amorphous mixed oxide of indium, gallium and zinc in the atomic proportions 3:2:1, O atom (bonded to 1 In, 1 Ga and 1 Zn; 3.83 Å from the defect) at an O vacancy (charge +2; the missing O was bonded to 2 In and 1 Zn; nearest metals In at 2.3 Å, In at 2.6 Å, Zn at 2.8 Å, Ga at 2.9 Å and Ga at 3.4 Å) | LAK on r2SCAN geometries (remark: such values missed their lab check; a learned potential made the glass) | ¹⁷O NMR quadrupolar coupling parameter C_Q: -4.70 MHz
loss of one F atom from adsorbed SiCl3F to the surface, forming SiCl3* and F*, on Si-terminated NiSi2(111) | rev-vdW-DF2 (remark: this method missed its lab check; only an estimate, as no saddle converged) | forward activation barrier from the adsorbed reactant: 0.80 eV | TS energy vs. gas-phase reactant: 0.40 eV